First-principles data

* In5Al3Te8 (space group C2): r²SCAN crystal density 5.426 g/cm^3, mean nearest-neighbor separation 2.774 angstrom, a-axis length 12.07 angstrom, cell length b 7.011 angstrom, unit-cell parameter c 12.12 angstrom, lattice angle β of the conventional cell 90.10 °
* FeNiSTeTl (space group C222_1): GGA-PBEsol (remark: not the ground state) crystal density 7.838 g/cm^3, mean nearest-neighbor separation 2.469 angstrom, a-axis length 5.451 angstrom, cell length b 13.90 angstrom, unit-cell parameter c 5.352 angstrom, mean nearest-neighbour (NN) distance of sulfur for a coordination number of 4 2.183 angstrom
* ordered Cd0.5Mg0.5Se (space group Pmc2_1): GGA-PBEsol crystal density 4.502 g/cm^3, mean nearest-neighbor separation 2.586 angstrom, a-axis length 4.270 angstrom, cell length b 7.353 angstrom, unit-cell parameter c 6.924 angstrom, mean nearest-neighbour (NN) distance of magnesium for a coordination number of 4 2.570 angstrom
* ordered Ga1.5Al0.5O3 (space group R3): GGA-PBEsol crystal density 5.861 g/cm^3, mean nearest-neighbor separation 1.907 angstrom, a-axis length 4.944 angstrom, unit-cell parameter c 13.34 angstrom, mean nearest-neighbour (NN) distance of gallium for a coordination number of 6 2.003 angstrom
* GeSiSn (space group Cm): GGA-PBE crystal density 4.616 g/cm^3, mean nearest-neighbor separation 2.497 angstrom, a-axis length 13.88 angstrom, cell length b 4.204 angstrom, unit-cell parameter c 5.975 angstrom, lattice angle β of the conventional cell 115.1 °
* GaInN4Sc2 (space group Pmm2): GGA-PBEsol crystal density 6.147 g/cm^3, mean nearest-neighbor separation 2.192 angstrom, a-axis length 3.174 angstrom, cell length b 4.504 angstrom, unit-cell parameter c 6.246 angstrom, mean nearest-neighbour (NN) distance of indium for a coordination number of 6 2.264 angstrom
* Al3N6Sc2Y (space group P2/m): r²SCAN crystal density 4.336 g/cm^3, mean nearest-neighbor separation 2.048 angstrom, a-axis length 5.517 angstrom, cell length b 3.093 angstrom, unit-cell parameter c 7.717 angstrom, lattice angle β of the conventional cell 90.97 °
* Br6MgPb2 (space group P-31m): GGA-PBEsol crystal density 5.361 g/cm^3, mean nearest-neighbor separation 2.764 angstrom, a-axis length 7.223 angstrom, unit-cell parameter c 6.295 angstrom, mean nearest-neighbour (NN) distance of lead for a coordination number of 6 3.008 angstrom
* GeSi6Sn5 (space group Cm): GGA-PBEsol crystal density 4.473 g/cm^3, mean nearest-neighbor separation 2.456 angstrom, a-axis length 13.84 angstrom, cell length b 4.182 angstrom, unit-cell parameter c 11.83 angstrom, lattice angle β of the conventional cell 115.2 °
* HfGeZr2O8 (space group P-42m): GGA-PBE crystal density 7.061 g/cm^3, mean nearest-neighbor separation 1.977 angstrom, a-axis length 5.090 angstrom, unit-cell parameter c 5.097 angstrom, mean nearest-neighbour (NN) distance of hafnium for a coordination number of 4 2.099 angstrom, mean nearest-neighbour (NN) distance of germanium for a coordination number of 4 1.806 angstrom
* AlGaN2 (space group P3m1): GGA-PBEsol crystal density 4.742 g/cm^3, mean nearest-neighbor separation 1.909 angstrom, mean nearest-neighbour (NN) distance of aluminum for a coordination number of 4 1.904 angstrom, mean nearest-neighbour (NN) distance of gallium for a coordination number of 4 1.940 angstrom
* MgO (space group P42/mnm): GGA-PBE crystal density 2.634 g/cm^3, mean nearest-neighbor separation 1.969 angstrom, a-axis length 5.558 angstrom, unit-cell parameter c 3.290 angstrom, mean nearest-neighbour (NN) distance of magnesium for a coordination number of 4 1.992 angstrom; vs experiment: MgO (periclase, Fm-3m): density = 3.6 g/cm³ (specific gravity)
* Ge2HfO8Ti (space group C222): GGA-PBE crystal density 5.763 g/cm^3, mean nearest-neighbor separation 1.937 angstrom, a-axis length 5.360 angstrom, cell length b 10.01 angstrom, unit-cell parameter c 5.365 angstrom, mean nearest-neighbour (NN) distance of germanium for a coordination number of 6 1.933 angstrom
* HfO10W2Zr (space group P1): DFT-LDA crystal density 7.968 g/cm^3, mean nearest-neighbor separation 1.857 angstrom, a-axis length 4.812 angstrom, cell length b 5.530 angstrom, unit-cell parameter c 6.953 angstrom, mean nearest-neighbour (NN) distance of zirconium for a coordination number of 6 2.109 angstrom
* ordered PbTe0.25S0.75 (space group Pm-3m): GGA-PBE crystal density 7.408 g/cm^3, mean nearest-neighbor separation 3.090 angstrom, a-axis length 6.179 angstrom, mean nearest-neighbour (NN) distance of sulfur for a coordination number of 6 3.090 angstrom, mean nearest-neighbour (NN) distance of tellurium for a coordination number of 6 3.090 angstrom
* HfN5NbZr3 (space group Imm2): r²SCAN crystal density 8.740 g/cm^3, mean nearest-neighbor separation 2.246 angstrom, a-axis length 3.204 angstrom, cell length b 4.545 angstrom, unit-cell parameter c 16.05 angstrom, mean nearest-neighbour (NN) distance of zirconium for a coordination number of 6 2.276 angstrom
* Hf2O8SiSn (space group Pm): GGA-PBEsol crystal density 7.791 g/cm^3, mean nearest-neighbor separation 1.947 angstrom, a-axis length 4.636 angstrom, cell length b 3.106 angstrom, unit-cell parameter c 9.352 angstrom, lattice angle β of the conventional cell 91.15 °
* Ge3Sn2SiN8 (space group Pm): GGA-PBE crystal density 5.154 g/cm^3, mean nearest-neighbor separation 1.848 angstrom, a-axis length 8.253 angstrom, cell length b 3.184 angstrom, unit-cell parameter c 8.332 angstrom, lattice angle β of the conventional cell 118.8 °
* HfN4Nb2Zr (space group Pmm2): GGA-PBEsol crystal density 9.695 g/cm^3, mean nearest-neighbor separation 2.207 angstrom, mean nearest-neighbour (NN) distance of zirconium for a coordination number of 6 2.265 angstrom, mean nearest-neighbour (NN) distance of hafnium for a coordination number of 6 2.246 angstrom
* Na2SnO3 (space group C2/c): GGA-PBEsol crystal density 4.851 g/cm^3, mean nearest-neighbor separation 2.178 angstrom, a-axis length 5.546 angstrom, cell length b 9.614 angstrom, unit-cell parameter c 11.09 angstrom, lattice angle β of the conventional cell 99.80 °
* NbO8TaV2 (space group Pm): GGA-PBE crystal density 6.156 g/cm^3, mean nearest-neighbor separation 1.930 angstrom, a-axis length 4.726 angstrom, cell length b 3.035 angstrom, unit-cell parameter c 9.473 angstrom, lattice angle β of the conventional cell 90.47 °
* Cd4SSe2Te (space group Pm): DFT-LDA crystal density 5.730 g/cm^3, mean nearest-neighbor separation 2.581 angstrom, a-axis length 6.037 angstrom, cell length b 4.290 angstrom, unit-cell parameter c 8.586 angstrom, lattice angle β of the conventional cell 90.03 °
* Ge2N4Sn (space group P2_1/m): r²SCAN crystal density 5.537 g/cm^3, mean nearest-neighbor separation 1.862 angstrom, a-axis length 8.267 angstrom, cell length b 3.187 angstrom, unit-cell parameter c 8.340 angstrom, lattice angle β of the conventional cell 119.1 °
* SnPbSi2Ge4 (space group Fmm2): GGA-PBEsol crystal density 5.493 g/cm^3, mean nearest-neighbor separation 2.503 angstrom, a-axis length 8.259 angstrom, cell length b 8.322 angstrom, unit-cell parameter c 11.84 angstrom, mean nearest-neighbour (NN) distance of tin for a coordination number of 4 2.592 angstrom